Calculated properties

1. NbNiSi₂ (space group P4/nmm): HSE12s density of states within about 0.2 eV of the Fermi level 0.201 states/eV per atom, spin polarisation near the Fermi level -21.27 %, largest spin moment on one atom 0.706 μB
2. Pd₂Si₃ (space group P6₃/mmc), -1.2% uniaxial strain parallel to [0001]: rev-vdW-DF2 density of states within about 0.2 eV of the Fermi level 0.289 states/eV per atom, energy relative to the unstrained cell 1.364 meV/atom, uniaxial stress, positive in tension -2.283 GPa
3. Ni3In2Bi (space group P-6m2): DFT (LDA) (remark: doubtful) density of states within about 0.2 eV of the Fermi level 0.437 states/eV per atom
4. YbNi₄Cd (space group F4̄3m), (111)-plane biaxial strain: -1%: DFT (PBEsol) density of states within about 0.2 eV of the Fermi level 2.766 states/eV per atom, energy relative to the unstrained cell 2.403 meV/atom, mean in-plane stress, positive in tension -2.942 GPa
5. GaAl₂N₂P (space group P3m1), -1.5% uniaxial strain parallel to [112̄0]: r2SCAN-L density of states within about 0.2 eV of the Fermi level 0.065 states/eV per atom
6. LaNiAgGa (space group R3m): rev-vdW-DF2 density of states within about 0.2 eV of the Fermi level 0.727 states/eV per atom, mean Fermi velocity 3.652 10⁵ m/s
7. PdAg (space group C2/m): r2SCAN+D3(BJ) density of states within about 0.2 eV of the Fermi level 0.443 states/eV per atom, mean Fermi velocity 5.324 10⁵ m/s
8. Ni₂Si (space group Fm3̄m): DFT (LDA) density of states within about 0.2 eV of the Fermi level 0.663 states/eV per atom, mean Fermi velocity 4.464 10⁵ m/s
9. La3AuCu2 (space group P4/mmm): DFT (r2SCAN) (remark: doubtful) density of states within about 0.2 eV of the Fermi level 0.779 states/eV per atom
10. Nb6AlGa (space group Pm-3): HSE03 density of states within about 0.2 eV of the Fermi level 1.137 states/eV per atom
11. Ge₃S₂Se₂Te₂ (space group P3m1), lattice parameters set to Hf₃S₂Se₂Te₂ values: hybrid DFT (HSE06) density of states within about 0.2 eV of the Fermi level 0.307 states/eV per atom
12. WMoIrPt (space group Pmmm): HSE12 density of states within about 0.2 eV of the Fermi level 0.357 states/eV per atom, mean Fermi velocity 7.064 10⁵ m/s